KY3Ag2Se6 [C2/m] was studied in r2SCAN+rVV10, where its number of 3p electrons per potassium atom in filled states equals 6.0, its band center ε_3p − E<sub>VBM</sub> of occupied K states equals -12.90 eV, its number of 4d electrons per silver atom in filled states equals 9.9, its band center ε_4d − E<sub>VBM</sub> of occupied Ag states equals -3.04 eV, its number of 4d electrons per yttrium atom in filled states equals 1.8 and its number of 4p electrons per selenium atom in filled states equals 4.8.
Within r²SCAN, Zr<sub>5</sub>Fe<sub>4</sub>Rh [P4/mmm, No. 123] is found to have a worst-axis ρ<sub>0λ</sub> of 31.7 ×10⁻¹⁶ Ω m² and a transport spin polarisation of 35 %.
The 119Sn Mössbauer spectrum of LiBaPt2Sn2 [P-3m1] was studied in r²SCAN, where its isomeric shift of Sn referred to CaSnO<sub>3</sub> or SnO<sub>2</sub> equals 1.82 mm/s, its quadrupole splitting (QS) at the Sn site equals -0.72 mm/s, its V<sub>zz</sub> at the Sn nucleus equals 8.67 ×10²¹ V/m² and its quadrupole asymmetry parameter for tin equals 0.00.
Within r2SCAN+U, TiW<sub>3</sub>(PO<sub>4</sub>)<sub>6</sub> [P1, No. 1] is found to have an average Bader charge of Ti of 2.54 e, an average Bader charge of W of 2.94 e, an average Bader charge of P of 3.92 e and an average Bader charge of O of -1.45 e.
V<sub>3</sub>OI<sub>7</sub> [P3m1, No. 156] was studied in r2SCAN+U+rVV10, where its V–O nearest-neighbor distance equals 1.97 Å and its V–I nearest-neighbor distance equals 2.74 Å.
RbGa3S5 [P21/c] was studied in r2SCAN+rVV10, where its B<sub>0</sub> equals 23 GPa.
Rh<sub>3</sub>B [Imm2, No. 44] was studied in r²SCAN, where its number of 4d electrons per rhodium atom in filled states equals 8.2, its DOS-weighted average of E − E<sub>F</sub> over occupied Rh 4d states equals -3.00 eV, its number of 2p electrons per boron atom in filled states equals 2.3 and its DOS-weighted average of E − E<sub>F</sub> over occupied B 2p states equals -4.91 eV.
Within r²SCAN, MgZn<sub>2</sub>Ga [P4/mmm, No. 123] is found to have an average Bader charge of Mg of 1.59 e, an average Bader charge of Zn of -0.45 e and an average Bader charge of Ga of -0.69 e.
BaEuCu<sub>2</sub>Sb<sub>2</sub> [P-3m1, No. 164] was studied in r2SCAN+rVV10, where its cell volume per atom equals 26.3 Å³/atom.
UOF4 [R3m] was studied in r²SCAN, where its electron effective mass for density of states calculations equals 45 mₑ, its effective density of states at the conduction band edge at 300 K equals 7.7e+21 cm^-3, its spacing of the two lowest CBs equals 0.00 eV, its effective mass (holes) equals 32 mₑ, its m<sub>dh</sub>* equals 28 mₑ and its effective density of states in the valence band at 300 K equals 3.8e+21 cm^-3.
SnBiP2 [R-3m] was studied in r²SCAN, where its Sn 5s partial density of states at the Fermi level per eV per Sn atom equals 0.23, its Sn 5p partial density of states at the Fermi level per eV per Sn atom equals 0.14, its Bi 6s partial density of states at the Fermi level per eV per Bi atom equals 0.047, its Bi 6p partial density of states at the Fermi level per eV per Bi atom equals 0.31 and its P 3p partial density of states at the Fermi level per eV per P atom equals 0.39.
Within r²SCAN, Sr<sub>2</sub>Pd<sub>3</sub>ZnGa<sub>4</sub> [P-4m2, No. 115] is found to have a reflectivity (450 nm) of 62 %, a reflectivity (550 nm) of 71 %, a reflectivity (633 nm) of 67 % and a reflectivity (650 nm) of 69 %.